{"compound": "FeMnLaSrO6", "space_group": "R3, rhombohedral", "method": "r2SCAN+U", "cell volume per atom [Å³ per atom]": 11.6}
{"compound": "Pd2V4Mg", "space_group": "I4/mmm, tetragonal", "method": "r2SCAN+rVV10", "enthalpy of formation [eV atom⁻¹]": -0.29}
{"compound": "RuBiF7", "space_group": "P21, monoclinic", "method": "r2SCAN+rVV10", "remark": "the magnetic order is undecided", "max. atomic moment [μB]": 1.14, "μ_0M_s [T]": 0.00, "energy of the lowest non-ferromagnetic order relative to the ferromagnetic state [meV per magnetic atom]": -1}
{"compound": "RaZrO3", "space_group": "Pm-3m", "method": "HSE06 hybrid DFT", "computed smallest direct band-gap energy Eg,dir [eV]": 4.84}
{"compound": "Ti15Li13C135", "space_group": "Cmmm, orthorhombic", "method": "r2SCAN meta-GGA", "enthalpy of formation [eV atom⁻¹]": -0.17}
{"compound": "Nb3ScC3", "space_group": "Pm-3m, cubic", "method": "r2SCAN meta-GGA", "cell volume per atom [Å³ per atom]": 12.8}
{"compound": "Nb3U", "space_group": "P4/nmm, tetragonal", "method": "r2SCAN meta-GGA", "max. atomic moment [μB]": 0.44, "μ_0M_s [T]": 0.00, "abs(P(EF)) [%]": 0.00, "energy of the lowest non-ferromagnetic order relative to the ferromagnetic state [meV per magnetic atom]": -11}
{"compound": "AlOs3Tc4", "space_group": "P4/mmm, tetragonal", "method": "r2SCAN meta-GGA", "remark": "the magnetic order is undecided", "max. atomic moment [μB]": 0.37, "μ_0M_s [T]": 0.00, "abs(P(EF)) [%]": 0.00, "energy of the lowest non-ferromagnetic order relative to the ferromagnetic state [meV per magnetic atom]": -3}
{"compound": "BaSc2Sn3", "space_group": "P6/mmm", "method": "r2SCAN meta-GGA", "magnetization M [Bohr magnetons per atom]": 0.00}
{"compound": "Fe2SiO4", "space_group": "R3m", "measured": "Fe2SiO4 (fayalite (olivine), Pnma): density = 4.39 g/cm³", "method": "r2SCAN meta-GGA", "density [g/cm³]": 4.93, "energy relative to competing phases [meV/atom]": 77, "cohesive energy Ec [eV atom⁻¹]": 5.66}
{"compound": "boron phosphide (BP)", "space_group": "P63mc, hexagonal", "measured": "BP (F-43m): bulk modulus = 172 GPa, shear modulus = 136 GPa, Young's modulus = 324 GPa", "method": "HSE06 hybrid DFT", "Heyd–Scuseria–Ernzerhof (HSE06) bulk modulus B [GPa]": 174, "shear modulus calculated with the HSE06 hybrid functional [GPa]": 175, "Young's modulus calculated with HSE06 [GPa]": 394}
{"compound": "Th2YO2Se3", "space_group": "I4/mmm, tetragonal", "method": "r2SCAN meta-GGA", "cell volume per atom [Å³ per atom]": 21.9}
{"compound": "TcCCl7", "space_group": "P-1, triclinic", "method": "r2SCAN+rVV10", "cell volume per atom [Å³ per atom]": 23.5}
{"compound": "HfTi7MnB18", "space_group": "C2", "method": "r2SCAN meta-GGA", "computed bandgap energy [eV]": 0.00}
{"compound": "AuGeNbO5", "space_group": "Pca21, orthorhombic", "method": "r2SCAN meta-GGA", "enthalpy of formation [eV atom⁻¹]": -1.87}
{"compound": "K2GaAlS4", "space_group": "I-4", "method": "r2SCAN meta-GGA", "magnetization M [Bohr magnetons per atom]": 0.00}